Computed values

Q: What does N12 give for MgHgZn6SeSTe6 (Cm)?
A: The energy of formation is -0.46 eV/atom.

Q: What does PBEsol give for a neutral F vacancy in Na$_3$PoF (Pm-3m, No. 221) (40-atom simulation cell) (remark: doubtful: the moment doesn't fit the electron count, so bands are partly filled on this k-mesh)?
A: The calculated widest gap near the Fermi level is 0.599 eV and the calculated gap between filled and empty levels is 0.000 eV.

Q: What does PBEsol give for V5Co (Cmmm)?
A: The energy of formation is -0.11 eV/atom.

Task: estimate the r2SCAN result for K$_2$NaI$_3$ (Immm, No. 71).
Answer: hole mass (harmonic mean over directions) 1.100 m_e

Q: What does PBEsol give for Nb-site Hf in NbIr (P4/mmm, No. 123) (1 in every 16 substituted)?
A: The density of states within about 0.4 eV of the Fermi level is 0.822 states/eV per atom.

Task: estimate the PBEsol result for CoPtSi (F-43m).
Answer: elastic constant C44 60.99 GPa, Poisson's ratio (Hill average) 0.341, longitudinal speed of sound in a polycrystal 5.318 km/s, transverse speed of sound in a polycrystal 2.613 km/s and elastic Debye temperature 366.9 K

Task: estimate the vdW-DF3-opt2 result for a (010)-cut slab of Sc$_3$In$_2$Se$_6$ (slab thickness of about 12 Å, surface indexed in the ordered cell).
Answer: calculated band gap 0.00 eV

Q: What does mBEEF give for S substituting for Se (next to 2 Sn and 1 V) in a sheet of VSnSe4 (12.5% S)?
A: The density of states within about 0.4 eV of the Fermi level is 0.338 states/eV per atom, the spin polarisation near the Fermi level is 60.28 %, the net spin moment of the cell is 2.162 μB and the largest spin moment on one atom is 1.553 μB.

Q: What does vdW-DF3-opt2 give for GaAlCl4 (P21/c) (remark: doubtful: it includes the strain energy of another functional's geometry)?
A: The energy of formation is -1.48 eV/atom.

Task: estimate the PBEsol result for the (001) facet of Cs$_2$NbBr$_2$I$_4$ (C2/m, No. 12) (13.1 Å thick layer).
Answer: surface energy 0.04 J/m2

Q: What does LDA give for ScPdIn$_5$ (P4/mmm, No. 123)?
A: The density of states within about 0.4 eV of the Fermi level is 0.422 states/eV per atom.

Q: What does r2SCAN give for Hf-site Ca in HfNi$_2$Si$_2$ (I4/mmm, No. 139) (1 in every 5 substituted)?
A: The lattice constant a is 3.777 Å, the lattice constant c is 9.556 Å, the mean distance from the doped site to its 16 nearest neighbours is 2.996 Å and the change in volume per atom is 2.168 %.

Q: What does r2SCAN give for RuIr$_3$Pt$_2$Ni$_2$Si$_8$ (Cm, No. 8)?
A: The volume is 13.2 Å³/atom.

Task: estimate the PBEsol result for Hf$_2$NiZnN (P4/nmm, No. 129).
Answer: density of states within about 0.2 eV of the Fermi level 0.416 states/eV per atom

Q: What does HISS give for the (100) facet of Ni$_5$Ge (C2/m, No. 12) (11.0 Å thick layer) (remark: doubtful: it includes the strain energy of another functional's geometry)?
A: The surface energy is 1.24 J/m2.

Task: estimate the HSE06 result for a neutral Mg interstitial in Mg7TiH16 (Fm-3m) (24-atom cell) (remark: doubtful).
Answer: spin polarisation near the Fermi level -58.12 %

Task: estimate the PBEsol result for MnZn$_2$N$_3$ (Cmc2$_1$, No. 36) (remark: not the ground state).
Answer: density of states within about 0.4 eV of the Fermi level 0.337 states/eV per atom, spin polarisation near the Fermi level -20.84 % and largest spin moment on one atom 1.381 μB

Task: estimate the HSE06 result for the (11-20) facet of TiTaZnC (R3m, No. 160) (9.2 Å thick layer).
Answer: density of states within about 0.2 eV of the Fermi level 0.372 states/eV per atom

Q: What does PBEsol give for Ir-site Au in A15 V$_3$Ir (1 in every 8 substituted)?
A: The density of states within about 0.4 eV of the Fermi level is 0.893 states/eV per atom.

Q: What does rVV10 give for the (110) facet of LiVSi$_2$O$_6$ pyroxene (12.5 Å thick layer)?
A: The electron affinity is 4.35 eV.

Q: What does HSE06+D3(BJ) give for Zr-site Rh in ZrTiSe$_4$ (P2/m, No. 10) (1 in every 4 substituted)?
A: The density of states within about 0.4 eV of the Fermi level is 0.186 states/eV per atom.

Task: estimate the HSE06 result for the (100) facet of MgHgZnS$_3$ (Imm2, No. 44) (7.9 Å thick layer).
Answer: electron affinity 3.87 eV

Task: estimate the r2SCAN+SOC result for P-site S in BaIr$_8$P$_4$ (P-1, No. 2) (1 in every 8 substituted).
Answer: density of states within about 0.4 eV of the Fermi level 0.399 states/eV per atom

Task: estimate the HSE06 result for Zn-site Mg in Ni$_3$ZnC (Pm-3m, No. 221) (1 in every 8 substituted).
Answer: density of states within about 0.4 eV of the Fermi level 0.435 states/eV per atom